B3LYP-D4/C-PCM gives the ZnS model cluster Zn(OH)(H2O)2-SH at the first transition state of its zinc–sulfur bond cleavage by H3PO4 in aqueous medium (3 further explicit waters, etchant at 1 mol/L, a path on which the metal first binds the new group; at this point: Zn-O forms) an interatomic distance r(Zn-S) for the bond to the departing group of 2.276 angstrom, an imaginary frequency magnitude of 92 1/cm, a Zn···O distance for the bond being formed of 2.532 angstrom and an angle between the forming bond and the leaving-group bond of 90 °.